Computed values

DFT-PBEsol predicts that the band of the C-C stretch of CH bonded to two C and Ru (mixed with the bend of CH bonded to two C and Ru; the higher in wavenumber of 2 such; 2 modes per cell) at the reacting site before the step O-Ru(C5H5)(CO)2* + H2O → O-Ru(OH)(CO)2* + CpH (earlier: RuCpEt(CO)2 binds at O-H and loses Et as C2H6) on α-cristobalite SiO2(101) with 4.9 single silanols per nm² (1.6 nm² cell) (remark: not checked against measurements) has an out-of-plane IR intensity per cell of 0.4 km/mol.